First-principles data

PBE+D3(BJ) run on MoWSe4 (space group P-6m2), sulfur on the selenium site (S(Se)) (next to 3 Mo), substitution level 1/16 finished: cell parameter a = 3.268 Å, c-axis lattice parameter = 12.71 Å, avg. dopant–NN distance (3 neighbors) = 2.405 Å, ΔV_atom/V_atom = -0.719 %
r2SCAN run on ZnCd5S2Se4 (space group R3) finished: direction-averaged hole mass mh (harmonic mean) = 0.306 m_e, E_mix (ref. Cd3SSe2 and Zn3SSe2, both R3) = 1.729 meV atom⁻¹
PET-OMat-S (machine-learned potential) run on Ga2Al2As3Bi (space group Pm) finished: enthalpy of formation = -0.22 eV/atom
PET-OMat-S (machine-learned potential) run on Zr3TiN2 (space group Amm2), neutral N vacancy (next to 2 Ti and 4 Zr), 24-atom cell, from the pure elements finished: formation enthalpy = 4.12 eV
LDA run on CsCl-type CoFe finished: density of electronic states g(E) within roughly 0.2 eV on either side of the Fermi level = 0.846 states/eV per atom, average vF = 3.022 10⁵ m/s, spin polarization P close to the Fermi level = -66.07 %, maximum site-projected spin moment = 2.677 μ_B; vs observed: ordered moment = 2.9 μB (for Fe)
PET-MAD-S 1.6 (machine-learned potential) run on TaNbAsP (space group Imm2), Si substituting for As, 1 in 9 finished: ΔE_sub = 0.63 eV
PBEsol run on Ge7C (space group P3m1) finished: density of electronic states g(E) within roughly 0.4 eV on either side of the Fermi level = 0.137 states/eV per atom
PBE run on Ti2CoNiSi2(100) surface (space group Pmn21), 5.5 Å slab finished: density of electronic states g(E) within roughly 0.2 eV on either side of the Fermi level = 1.024 states/eV per atom
PBEsol+D3(BJ) run on Sn3S5Se (space group R3) finished: CBM effective mass = 0.34 m_e
PBE run on YScInN3, slab model of the (010) surface, thickness t ≈ 7 Å (ordered-cell indices), Ga substitution at the outermost Y sites finished: IP = 4.64 eV
LDA run on ZnO (space group P42/mnm), (100) surface, 5.5 Å film finished: IP = 5.66 eV; vs observed: ZnO (P63mc): ionisation energy = 7.82 eV (photothreshold)
PBEsol run on InGaCuO4 (space group R3m) finished: net magnetic moment μ = 0.14 μB/atom